Computed values

## orthorhombic CdCu2GeS2Te2 (space group Fmm2, No. 42)
HSE06 results
remark: doubtful
directional harmonic mean hole mass ⟨1/mh*⟩⁻¹: 0.298 m0

## Ca3VO4 (space group P2/c)
r2SCAN results
remark: doubtful
directional harmonic mean hole mass ⟨1/mh*⟩⁻¹: 4.043 m0

## hexagonal RbBrF2 (space group P6_3/mmc, No. 194)
rMGGAC results
directional harmonic mean hole mass ⟨1/mh*⟩⁻¹: 3.113 m0

## orthorhombic AgNa2RbS2 (space group Pnnm, No. 58)
HSE06 results
remark: doubtful
directional harmonic mean hole mass ⟨1/mh*⟩⁻¹: 2.628 m0

## monoclinic InAl3GaBAs6 (space group Cm, No. 8)
HSE06 results
directional harmonic mean hole mass ⟨1/mh*⟩⁻¹: 0.249 m0
energy relative to the composition-weighted average of GaAl4BAs6 and GaIn4BAs6 in their Cm forms: 18.54 meV atom⁻¹

## Rb2AuCuSe2 (space group C2/m)
r2SCAN+D3(BJ)-ATM results
directional harmonic mean hole mass ⟨1/mh*⟩⁻¹: 0.439 m0

## LaScIn2O6 (space group R-3)
HSE06 results
remark: doubtful
directional harmonic mean hole mass ⟨1/mh*⟩⁻¹: 2.213 m0

## tetragonal Na2KCsSe2 (space group P4mm, No. 99)
mBJ results
directional harmonic mean hole mass ⟨1/mh*⟩⁻¹: 1.686 m0

## monoclinic Co3K2CsSe6 (space group C2/m, No. 12)
HLE17 results
directional harmonic mean hole mass ⟨1/mh*⟩⁻¹: 0.750 m0

## Rb2AsOF5 (space group I4mm)
LDA results
remark: doubtful
directional harmonic mean hole mass ⟨1/mh*⟩⁻¹: 3.781 m0

## monoclinic Sn2Ca4SeO7 (space group Pm, No. 6)
HSE06 results
remark: doubtful
directional harmonic mean hole mass ⟨1/mh*⟩⁻¹: 0.451 m0

## tetragonal Rb4OSe (space group P4/mmm, No. 123)
r2SCAN+D4 results
remark: doubtful
directional harmonic mean hole mass ⟨1/mh*⟩⁻¹: 3.656 m0

## SnPbSi2O8 (space group Cmmm)
r2SCAN results
directional harmonic mean hole mass ⟨1/mh*⟩⁻¹: 1.470 m0
Hill shear modulus: 116.9 GPa
isotropic Young's modulus in the Voigt–Reuss–Hill (VRH) scheme: 301.5 GPa
Hill-averaged Poisson ratio: 0.289
polycrystalline longitudinal sound velocity: 7.589 km s⁻¹

## tetragonal MoCs2OF5 (space group I4mm, No. 107)
LDA results
remark: doubtful
directional harmonic mean hole mass ⟨1/mh*⟩⁻¹: 8.751 m0

## tetragonal Al4P2AsSb (space group P-42m, No. 111)
r2SCAN results
directional harmonic mean hole mass ⟨1/mh*⟩⁻¹: 0.282 m0
Hill shear modulus: 44.19 GPa
isotropic Young's modulus in the Voigt–Reuss–Hill (VRH) scheme: 111.1 GPa
stiffness matrix element C11: 117.1 GPa
stiffness matrix element C12: 56.09 GPa

## SrSnSe2 (space group R-3m)
mTASK results
directional harmonic mean hole mass ⟨1/mh*⟩⁻¹: 0.368 m0

## hexagonal Al2AuAgO4 (space group P-6m2, No. 187), (1,1) superlattice
LAK results
directional harmonic mean hole mass ⟨1/mh*⟩⁻¹: 0.596 m0

## rhombohedral ThSrF6 (space group R-3, No. 148)
PBEsol results
remark: doubtful
directional harmonic mean hole mass ⟨1/mh*⟩⁻¹: 1.825 m0

## Zn3Al3SbAs2Se3 (space group Cm)
LDA results
directional harmonic mean hole mass ⟨1/mh*⟩⁻¹: 0.237 m0
energy relative to the composition-weighted average of ZnAlAsSe and ZnAlSbSe in their R3m forms: 1.351 meV atom⁻¹

## Fr2MnCl6 (space group Fm-3m)
HSE06 results
remark: doubtful
directional harmonic mean hole mass ⟨1/mh*⟩⁻¹: 3.242 m0

## rhombohedral Sn4SSeTe2 (space group R3m, No. 160)
HLE17 results
remark: doubtful
directional harmonic mean hole mass ⟨1/mh*⟩⁻¹: 0.746 m0

## Sr2CdS3 (space group Immm)
r2SCAN+D3(BJ) results
remark: doubtful
directional harmonic mean hole mass ⟨1/mh*⟩⁻¹: 0.683 m0

## orthorhombic PtPdTiZrSi2 (space group I2_12_12_1, No. 24)
r2SCAN+D3(BJ) results
directional harmonic mean hole mass ⟨1/mh*⟩⁻¹: 0.641 m0
energy relative to the composition-weighted average of ZrTiPt2Si2 and ZrTiPd2Si2 in their P-4m2 forms: 0.625 meV atom⁻¹

## tetragonal LiCsTe (space group P4/nmm, No. 129)
rSCAN results
directional harmonic mean hole mass ⟨1/mh*⟩⁻¹: 0.794 m0